single Cu adatom on Ru(0001) with Ga in a quarter of its top layer by transition-state theory on RPBE with PBEsol's prefactor (remark: not checked against measurements; the added element's arrangement is assumed) → rate per path of hopping in the easiest direction (25 °C) 1.2e+07 s⁻¹, rate per path of hopping in the easiest direction (100 °C) 1.3e+08 s⁻¹, rate per path of hopping in the easiest direction (250 °C) 2e+09 s⁻¹, rate per path of hopping in the easiest direction (400 °C) 9.1e+09 s⁻¹
isolated W adatom on W(110) with 0.25 ML of In substituted into the surface layer by transition-state theory on RPBE with r2SCAN+rVV10's prefactor (remark: not checked against measurements; the adatom is metastable, as it's lower once it enters or rearranges the surface; the added element's arrangement is assumed) → rate per path of hopping in the easiest direction (25 °C) 5.7e-31 s⁻¹, rate per path of hopping in the easiest direction (100 °C) 2.5e-22 s⁻¹, rate per path of hopping in the easiest direction (250 °C) 1.8e-12 s⁻¹, rate per path of hopping in the easiest direction (400 °C) 5.3e-07 s⁻¹
a single Cu adatom on Rh(111) under 1.5% of biaxial compression by transition-state theory on r2SCAN+rVV10 with PBEsol's prefactor (remark: not checked against measurements; the slab's magnetism may be an artefact) → rate per path of hopping in the easiest direction (25 °C) 2.2e+10 s⁻¹, rate per path of hopping in the easiest direction (100 °C) 5.4e+10 s⁻¹
a single Cu adatom on Ir(111) under 1.5% of biaxial tension by transition-state theory on PBEsol with r2SCAN+rVV10's prefactor (remark: not checked against measurements) → rate per path of hopping in the easiest direction (25 °C) 3.8e+09 s⁻¹, rate per path of hopping in the easiest direction (100 °C) 1.4e+10 s⁻¹, rate per path of hopping in the easiest direction (250 °C) 5.8e+10 s⁻¹
single Ru adatom on Cu(100) with Ni in a quarter of its top layer by transition-state theory on r2SCAN+rVV10 (remark: not checked against measurements; the added element's arrangement is assumed) → rate per path of hopping in the easiest direction (25 °C) 5.8e-08 s⁻¹, rate per path of hopping in the easiest direction (100 °C) 0.00057 s⁻¹, rate per path of hopping in the easiest direction (250 °C) 20 s⁻¹, rate per path of hopping in the easiest direction (400 °C) 6800 s⁻¹
C adatom on Al(111) by transition-state theory on PBEsol (remark: the same calculation in r2SCAN+rVV10 missed its lab check on barriers; the prefactor is assumed, and may be tenfold off) → rate per path of hopping in the easiest direction (25 °C) 500 s⁻¹, rate per path of hopping in the easiest direction (100 °C) 67000 s⁻¹, rate per path of hopping in the easiest direction (250 °C) 1.9e+07 s⁻¹, rate per path of hopping in the easiest direction (400 °C) 4.8e+08 s⁻¹
one Ir atom adsorbed on Si(111) with each topmost Si atom capped by a single F by transition-state theory on rev-vdW-DF2 with r2SCAN+rVV10's prefactor (remark: the same calculation in r2SCAN+rVV10 missed its lab check on barriers; it lies within the top layers, so is no ordinary adatom; an idealized termination) → rate per path of hopping in the easiest direction (25 °C) 3.4e-20 s⁻¹, rate per path of hopping in the easiest direction (100 °C) 8e-14 s⁻¹, rate per path of hopping in the easiest direction (250 °C) 1.5e-06 s⁻¹, rate per path of hopping in the easiest direction (400 °C) 0.016 s⁻¹
a single V adatom on Co(0001) by transition-state theory on r2SCAN+rVV10 with RPBE's prefactor (remark: this method missed its lab check on barriers; functionals disagree on its spin; only a scale, as the barrier is under 3 kT) → rate per path of hopping in the easiest direction (250 °C) 2.6e+11 s⁻¹, rate per path of hopping in the easiest direction (400 °C) 4.6e+11 s⁻¹
a single Cu adatom on Mo(110) with Ir in a quarter of its top layer by transition-state theory on r2SCAN+rVV10 (remark: not checked against measurements; the added element's arrangement is assumed) → rate per path of hopping in the easiest direction (25 °C) 35000 s⁻¹, rate per path of hopping in the easiest direction (100 °C) 1.3e+06 s⁻¹, rate per path of hopping in the easiest direction (250 °C) 7.9e+07 s⁻¹, rate per path of hopping in the easiest direction (400 °C) 7.7e+08 s⁻¹
a single Ru adatom on Ti(0001) by transition-state theory on PBEsol (remark: the same calculation in r2SCAN+rVV10 missed its lab check on barriers; the program warned about an electronic state) → rate per path of hopping in the easiest direction (25 °C) 7.7e+06 s⁻¹, rate per path of hopping in the easiest direction (100 °C) 9.7e+07 s⁻¹, rate per path of hopping in the easiest direction (250 °C) 1.8e+09 s⁻¹, rate per path of hopping in the easiest direction (400 °C) 8.8e+09 s⁻¹
Cl adatom on Ni(111) by transition-state theory on r2SCAN+rVV10 with RPBE's prefactor (remark: this method missed its lab check on barriers) → rate per path of hopping in the easiest direction (25 °C) 2.4e+09 s⁻¹, rate per path of hopping in the easiest direction (100 °C) 1e+10 s⁻¹, rate per path of hopping in the easiest direction (250 °C) 5.2e+10 s⁻¹, rate per path of hopping in the easiest direction (400 °C) 1.3e+11 s⁻¹
Fe adatom on bare TiN(111), Ti-terminated by transition-state theory on RPBE with rev-vdW-DF2's prefactor (remark: the same calculation in r2SCAN+rVV10 missed its lab check on barriers; functionals disagree on its spin; the slab's magnetism may be an artefact; only a scale, as the barrier is under 3 kT) → rate per path of hopping in the easiest direction (250 °C) 1.2e+11 s⁻¹, rate per path of hopping in the easiest direction (400 °C) 2.4e+11 s⁻¹